## C27H20OS2 (space group P-1)
r²SCAN+D3(BJ) results
E_f: -0.05 eV atom⁻¹

## Fe3Cr5Mn3Si5 (space group R3m), (0001)-plane biaxial strain: +1.5%
r²SCAN+rVV10 results
remark: doubtful
electron spin polarization in an energy window around EF: 22.40 %
largest atomic spin magnetic moment: 3.056 Bohr magnetons

## IrLaBa2O6 (space group C2/m), (001)-plane biaxial strain: -1%
r2SCAN results
a-axis lattice constant: 10.38 Å
lattice parameter b: 5.976 Å
lattice parameter c: 6.143 Å
crystallographic density Dx: 7.441 g/cm^3
average nearest-neighbor distance: 2.178 Å
smallest first-neighbour distance of oxygen: 1.971 Å

## cobalt(II) tantalate (CoTa2O6) (space group P42/mnm)
PBEsol results
largest atomic spin magnetic moment: 2.548 Bohr magnetons

## RuMo4Ti (space group C2/m)
PBEsol results
volume per atom: 15.0 Å3/atom

## C16H4Cl4N4 (space group P-1), +1% equibiaxial strain in (001), other strain components zero
r²SCAN+rVV10 results
me*: 3.19 m_e

## Pt3Fe3Mn2 (space group R-3m)
PET-OMat-S (machine-learned potential) results
remark: not the ground state
softest optical mode frequency at q = 0 (negative if unstable): 30.65 cm^-1

## CuPtF4 (space group Immm), +1.5% [100] uniaxial strain
r²SCAN+D3(BJ) results
magnetic moment: 0.11 Bohr magnetons per atom

## AuBaSeF (space group P4/nmm), in the BaAgSeF lattice
HSE06 results
theoretical lowest direct bandgap: 1.409 eV
direction-averaged hole mass mh (harmonic mean): 0.603 m_e

## C18Br6 (space group Fdd2), at 4.5 GPa
rVV10 results
theoretical band gap: 1.08 eV

## manganese monoselenide (MnSe) (space group P-3m1), (0001)-plane biaxial strain: -2%
r2SCAN results
theoretical band gap: 1.29 eV
experimental value: unstrained MnSe (NaCl type, Fm-3m): band gap 2.5 eV

## NiCoFe5 (space group Cm)
PBEsol+DMFT results
largest lasting magnetic moment of any d shell in the paramagnetic regime: 2.181 Bohr magnetons
max. d-shell μ_inst: 2.552 Bohr magnetons

## C14H18Br2I2N2 (space group P-1)
PBE0+SOC results
theoretical band gap: 4.06 eV

## lead manganese tungstate (Pb2MnWO6) (space group C2/m), FM configuration
LDA results
magnetic moment: 0.46 Bohr magnetons per atom

## ZnMo2O4 (space group Fd-3m), -1.5% [110] uniaxial strain
HSE06 results
DOS within ~0.4 eV of EF: 0.082 states/eV per atom

## Zr2Sn2FeCo (space group P4212)
r2SCAN results
theoretical band gap: 0.00 eV

## PtZr3S6Se2 (space group R-3m), -0.8% uniaxial strain along [0001]
GFN1-xTB (tight binding) results
volume per atom: 22.5 Å3/atom

## InCu2Ni2Sb (space group P-6m2)
r2SCAN results
crystallographic density Dx: 9.284 g/cm^3
average nearest-neighbor distance: 2.529 Å
a-axis lattice constant: 4.357 Å
lattice parameter c: 5.233 Å
average Sb-site bond length (11 nearest neighbors): 2.716 Å

## ZnSiSbP (space group I212121)
MACE-MPA-0 (machine-learned potential) results
K0: 65 GPa

## Ni3Fe8Mn (space group Pmmm)
HSE03 results
volume per atom: 12.4 Å3/atom

## Al4Fe3 (space group I4/mmm)
AM05 results
magnetic moment: 0.51 Bohr magnetons per atom

## C4H4O2 (space group P21), 2 GPa
LDA results
remark: doubtful
direction-averaged hole mass mh (harmonic mean): 2.573 m_e

## CH8N4O4Te (space group P-1)
HSE06+D3(BJ) results
theoretical lowest direct bandgap: 4.577 eV
direction-averaged hole mass mh (harmonic mean): 2.482 m_e

## InMo3O9 (space group P6mm), +2.4% [0001] uniaxial strain
PBEsol+SOC results
DOS within ~0.4 eV of EF: 0.307 states/eV per atom
largest atomic spin magnetic moment: 0.238 Bohr magnetons
magnitude of the largest atomic orbital magnetic moment: 0.034 Bohr magnetons